According to harmonic transition-state theory on r²SCAN+rVV10//rev-vdW-DF2, the reaction Zn(C2H5)(acac)* → Zn(acac)* + C2H5* on Ru(0001) (acac: acetylacetonate) (remark: the same calculation in rev-vdW-DF2 missed its lab check on barriers) has a log10 of the forward rate constant in s⁻¹ (200 °C) of 10.2, a log10 of the forward rate constant in s⁻¹ (300 °C) of 10.7, a log10 of the forward rate constant in s⁻¹ (400 °C) of 11.0, a log10 of the backward rate constant in s⁻¹ (300 °C, per site at unit coverages) of 7.8 and a log10 of the reaction probability per collision from the gas (300 °C) of 0.0.

At the harmonic transition-state theory on optB88-vdW//rev-vdW-DF2 level, the elementary step BF(ads) + H(ads) → HF(ads) + B(ads) on Mo(321) (remark: the same calculation in rev-vdW-DF2 missed its lab check on barriers; only an estimate, as no saddle converged) shows a log10 of the forward rate constant in s⁻¹ (200 °C, per site at unit coverages) of -5.4, a log10 of the forward rate constant in s⁻¹ (300 °C, per site at unit coverages) of -2.0, a log10 of the forward rate constant in s⁻¹ (400 °C, per site at unit coverages) of 0.3 and a log10 of the backward rate constant in s⁻¹ (300 °C, per site at unit coverages) of 13.1.